Calculated properties

According to r2SCAN+rVV10, SrSn5Te6 [No. 12] has a formation energy of -0.55 eV/atom.

At the r2SCAN+rVV10 level, Ca3As4 [Fdd2] shows a formation energy of -1.12 eV/atom.

According to DFT-r2SCAN, Ca4Au [No. 221] has a formation energy of -0.34 eV/atom.

At the r2SCAN+rVV10 level, C7H10N6O8 [No. 15] shows a formation energy of -0.70 eV/atom.

According to DFT-r2SCAN, Sc2Co2In [No. 71] has a formation energy of -0.29 eV/atom.

At the DFT-r2SCAN level, Ta6W5Ru [No. 71] shows a formation energy of -0.19 eV/atom.

According to r2SCAN+U+rVV10, Cs2MnI5 [No. 123] has a formation energy of -1.18 eV/atom.

According to DFT-r2SCAN, YSc3C2S2 [No. 156] has a formation energy of -1.51 eV/atom.

According to DFT-r2SCAN, Fe2MnSb [No. 225] has a formation energy of 0.17 eV/atom.

At the DFT-r2SCAN level, La4PtCu3 [Pmm2] shows a formation energy of -0.43 eV/atom.

According to DFT-r2SCAN, PdAu2Ga4 [No. 12] has a formation energy of -0.28 eV/atom.

At the r2SCAN+rVV10 level, CaAuBi [No. 160] shows a formation energy of -0.71 eV/atom.

According to r2SCAN+U, Mg3Ni5O8 [No. 166] has a formation energy of -1.92 eV/atom.

According to DFT-r2SCAN, MoIr3 [No. 59] has a formation energy of -0.33 eV/atom.

At the DFT-r2SCAN level, TaMo2Si6 [No. 21] shows a formation energy of -0.43 eV/atom.

According to DFT-r2SCAN, Ca2Cu2US5 [No. 12] has a formation energy of -1.60 eV/atom.

At the DFT-r2SCAN level, Cu4NiS4 [No. 121] shows a formation energy of -0.29 eV/atom.

According to r2SCAN+rVV10, SrAu3Bi3 [No. 176] has a formation energy of -0.37 eV/atom.

According to r2SCAN+rVV10, NaAuTe [No. 194] has a formation energy of -0.57 eV/atom.

At the DFT-r2SCAN level, Sr3PdSn3 [C2/m] shows a formation energy of -0.78 eV/atom.

According to r2SCAN+U, ZnMnF5 [No. 15] has a formation energy of -2.67 eV/atom.

At the DFT-r2SCAN level, La2CoNiC [P4/mmm] shows a formation energy of -0.14 eV/atom.

According to DFT-r2SCAN, Sr3NpO6 [R-3] has a formation energy of -3.26 eV/atom. When Sr3NpO6 (phase not stated) is measured, the formation enthalpy is -3125.8 kJ/mol (single crystal, 298 K).

According to DFT-r2SCAN, Rh3CuIn4 [No. 139] has a formation energy of -0.36 eV/atom.